First-principles data

When a Ta_In center in cubic indium monoarsenide (space group F4̄3m) is calculated with HSE06 (remark: a further charge may be stable; this method missed its lab check), the max. stable charge state q is 2 e and the lowest stable net charge is 0.00 e.

When Mo_4 on Ru(0001)-(2×2)-O (0.25 ML, hcp sites) (unreacted with the surface) is calculated with r²SCAN+rVV10 (remark: this method missed its lab check; a larger cell may hold a lower, longer shape; rests on an intact structure that is metastable against reacting with the surface; the slab's magnetism may be an artefact), the energy of the heaped or upright form less the flat-lying form is 0.79 eV.

When one N atom filling a single Si vacancy in the top atomic layer of the Si-terminated (011) facet of IrSi (axes b < a < c) is calculated with BEEF-vdW on rescaled rev-vdW-DF2 geometries (remark: the same calculation in rev-vdW-DF2 missed its lab check on pure metals), the E_form(N_Si) with respect to NH₃(g) − 3/2 H₂(g) and solid Si is 3.60 eV and the segregation energy E_seg with respect to the same type of site at a depth of 4.5 Å (negative if this site is favoured) is -1.59 eV.

We ran HSE06 on r²SCAN geometries on an O atom (bonded to 1 In, 1 Ga and 1 Zn at 1.82 to 2.03 Å) in amorphous InGaZnO4 (cooled at 3 K/ps) (defect-free, quenched sample 2) (remark: such values missed their lab check; a learned potential made the glass) and found that its ¹⁷O QCC (C_Q) is 5.66 MHz.